DFT results

According to PET-MAD-S 1.6 (machine-learned potential), neutral B$_{i}$ in trigonal TaMo$_2$ [P$\bar{3}$m1] (36-atom supercell, Mo-rich conditions) has a ΔE$_f$ of 0.67 eV.
According to r2SCAN+rVV10, neutral V$_{Mn}$ in trigonal Rb$_2$NaMnH$_6$ [P$\bar{3}$m1] (relative to the pure elements, supercell of 60 atoms) has a ΔE$_f$ of 1.70 eV.
At the PET-MAD-S 1.6 (machine-learned potential) level, neutral Pd$_{Ta}$ in tetragonal Ta$_2$Pd$_9$Au [P4/mmm] (relative to the pure elements, supercell of 24 atoms) shows a ΔE$_f$ of 1.27 eV.
At the DFT-HSE06 level, a neutral Ti vacancy (site 2 of 3) in MgTi5 [P-6m2] (24-atom cell, Ti-rich) (remark: doubtful: it includes the strain energy of another functional's geometry) shows a ΔE$_f$ of 2.81 eV.
At the PET-MAD-S 1.6 (machine-learned potential) level, neutral Pt$_{i}$ in monoclinic Ba$_2$CaPt$_7$B$_2$ [C2/m] (relative to the pure elements, supercell of 36 atoms) shows a ΔE$_f$ of 3.49 eV.
According to rev-vdW-DF2, a neutral Au-on-Sc antisite (site 2 of 2) in ScAuGa [P-6m2] (36-atom cell, from the pure elements) (remark: doubtful: it includes the strain energy of another functional's geometry) has a ΔE$_f$ of 2.09 eV.
At the DFT-PBEsol level, neutral Ti$_{Ir}$ in tetragonal Ti$_2$CrIr [P4/mmm] (relative to the pure elements, supercell of 32 atoms) shows a ΔE$_f$ of 2.36 eV.
According to DFT-PBEsol, neutral As$_{Al}$ (site 4 of 6) in trigonal ordered In$_{0.25}$Al$_{0.75}$P$_{0.625}$As$_{0.375}$ [P3m1] (relative to the pure elements, supercell of 64 atoms) has a ΔE$_f$ of 2.21 eV.
According to SOGGA, neutral Cl$_{Zr}$ in a sheet of ZrCl (36-atom supercell, Zr-rich conditions) (remark: doubtful: it includes the strain energy of another functional's geometry) has a ΔE$_f$ of 2.90 eV.
According to r2SCAN+SOC, neutral V$_{Pd}$ in cubic Ti$_6$IrPd [Pm$\bar{3}$] (relative to the pure elements, supercell of 32 atoms) has a ΔE$_f$ of 4.26 eV.
At the DFT-r2SCAN level, a neutral Ga-on-Ag antisite in SrAg2GaSn [I4mm] (25-atom cell, from the pure elements) shows a ΔE$_f$ of -0.36 eV.
According to PET-OMAD-S (machine-learned potential), a neutral Ca vacancy (site 1 of 3) in Ca5Mg4Al [P4/mmm] (40-atom cell, from the pure elements) has a ΔE$_f$ of 1.34 eV.